- hydroxylated wurtzite ZnO(0001) (5.6 bridging OH/nm²), surface Zn atom (bonded to 3 O, and to N of the adsorbate; 1.0 Å below the adsorbate-free surface's top heavy atom) beside the adsorbed product of the step O-H* + Ta(NMe2)5 → O-Ta(NMe2)4* + HNMe2, coverage 0.92 per nm²: r2SCAN ΔSCF on r2SCAN+rVV10 geometries (remark: its lab check passed, but had no case like this; the slab has an unscreened polarization field; the slab's own field lowers the top's lines by roughly 0.2 eV against the substrate's; its calibration, in a metal, may not carry over; the product may have lower forms) Zn 2p3/2 core ionization energy (relative to the vacuum level of the surface with no adsorbate, calibrated using one experimental peak) 1024.08 eV
- hydroxylated (111)-oriented MgO slab with 13.1 bridged OH groups per nm², Zn atom (bonded to 2 C, and to O of the surface) of intact adsorbed ZnEt2, coverage 1.09 per nm²: r2SCAN ΔSCF on r2SCAN+rVV10 geometries (remark: its lab check passed, but had no case like this; its calibration, in a metal, may not carry over) Zn 2p3/2 core ionization energy (relative to the vacuum level of the surface with no adsorbate, calibrated using one experimental peak) 1024.72 eV